Computed values

Compound & Case & Theory & Total dipole moment μ_tot [D] & Mean Ti-O bond length [Å] & Mean Ti-N bond length [Å] & Mean bridged Ti-Ti distance [Å] \\
\hline
gaseous Ti2(C6H12O2)2(dmae)4 (C6H12O2 has SMILES CC(C)([O-])C(C)(C)[O-]) & from the crystal with space group P-1, 1 formula unit per primitive cell & rev-vdW-DF2 & 0.00 & 1.952 & 2.331 & 3.340 \\